Calculated properties

At the r2SCAN level, Ag<sub>4</sub>IrY<sub>5</sub> in P4/mmm, tetragonal shows an yttrium 4d occupation number per atom of 2.1, a mean energy of the filled yttrium 4d states measured from the Fermi level of -2.10 eV, an iridium 5d occupation number per atom of 8.1, a mean energy of the filled iridium 5d states measured from the Fermi level of -2.46 eV, a silver 4d occupation number per atom of 9.7 and a mean energy of the filled silver 4d states measured from the Fermi level of -5.26 eV. At the r2SCAN level, GaPtPd<sub>6</sub> in P4/mmm, tetragonal shows a palladium 4d occupation number per atom of 9.3, a mean energy of the filled palladium 4d states measured from the Fermi level of -2.69 eV, a platinum 5d occupation number per atom of 9.0, a mean energy of the filled platinum 5d states measured from the Fermi level of -2.67 eV, a gallium 4s occupation number per atom of 1.2 and a mean energy of the filled gallium 4s states measured from the Fermi level of -6.97 eV. At the r2SCAN level, Ga<sub>4</sub>AuSr<sub>2</sub>Ge<sub>3</sub> in P-4m2, tetragonal shows a gold 5d occupation number per atom of 9.6, a mean energy of the filled gold 5d states measured from the Fermi level of -5.02 eV, a gallium 4s occupation number per atom of 1.3, a mean energy of the filled gallium 4s states measured from the Fermi level of -6.49 eV, a gallium 4p occupation number per atom of 2.2 and a mean energy of the filled gallium 4p states measured from the Fermi level of -3.89 eV. At the r2SCAN level, RhCo<sub>8</sub>Fe<sub>2</sub> in C2/m, monoclinic shows an iron 3d occupation number per atom of 6.7, a mean energy of the filled iron 3d states measured from the Fermi level of -2.96 eV, a cobalt 3d occupation number per atom of 7.7, a mean energy of the filled cobalt 3d states measured from the Fermi level of -2.80 eV, a rhodium 4d occupation number per atom of 8.4 and a mean energy of the filled rhodium 4d states measured from the Fermi level of -3.38 eV. According to r2SCAN, VNi6Pt5 in Immm has a vanadium 3d occupation number per atom of 3.8, a mean energy of the filled vanadium 3d states measured from the Fermi level of -2.49 eV, a nickel 3d occupation number per atom of 8.8, a mean energy of the filled nickel 3d states measured from the Fermi level of -1.96 eV, a platinum 5d occupation number per atom of 9.0 and a mean energy of the filled platinum 5d states measured from the Fermi level of -3.83 eV. According to r2SCAN, La2PdAl in P4/mmm has an aluminum 3p occupation number per atom of 1.9 and a mean energy of the filled aluminum 3p states measured from the Fermi level of -1.41 eV. At the r2SCAN level, Ga<sub>2</sub>CuPd<sub>8</sub> in Immm, orthorhombic shows a gallium 4p occupation number per atom of 2.0 and a mean energy of the filled gallium 4p states measured from the Fermi level of -3.76 eV. According to r²SCAN+rVV10, commensurate CDW 1T-TaSe2 in P-1 has a tantalum 5d occupation number per atom of 3.9, a selenium 4p occupation number per atom of 4.3 and a mean energy of the filled selenium 4p states measured from the Fermi level of -3.60 eV. According to r2SCAN, ZnRuSc<sub>2</sub> in Fm-3m, cubic has a scandium 3d occupation number per atom of 2.0, a mean energy of the filled scandium 3d states measured from the Fermi level of -1.87 eV, a ruthenium 4d occupation number per atom of 7.6, a mean energy of the filled ruthenium 4d states measured from the Fermi level of -2.06 eV, a zinc 3d occupation number per atom of 9.9 and a mean energy of the filled zinc 3d states measured from the Fermi level of -7.41 eV. At the r²SCAN+rVV10 level, FeCH<sub>3</sub>PO<sub>3</sub>·H<sub>2</sub>O in P2<sub>1</sub>, monoclinic shows a phosphorus 3p occupation number per atom of 1.2, an occupied P 3p band centre relative to the VBM of -8.09 eV, an oxygen 2p occupation number per atom of 5.1 and an occupied O 2p band centre relative to the VBM of -6.29 eV. At the r²SCAN+rVV10 level, GaCs<sub>3</sub>P<sub>2</sub> in P2<sub>1</sub>/c, monoclinic shows a cesium 5p occupation number per atom of 5.9, an occupied Cs 5p band centre relative to the VBM of -9.51 eV, a gallium 4s occupation number per atom of 1.1, an occupied Ga 4s band centre relative to the VBM of -6.73 eV, a gallium 4p occupation number per atom of 2.0 and a phosphorus 3p occupation number per atom of 4.3. At the r2SCAN level, Sn<sub>3</sub>In<sub>4</sub>Ca<sub>2</sub> in C2/m, monoclinic shows an indium 5s occupation number per atom of 1.4, a mean energy of the filled indium 5s states measured from the Fermi level of -4.84 eV, an indium 5p occupation number per atom of 2.0, a mean energy of the filled indium 5p states measured from the Fermi level of -3.05 eV, a tin 5s occupation number per atom of 1.6 and a mean energy of the filled tin 5s states measured from the Fermi level of -6.67 eV.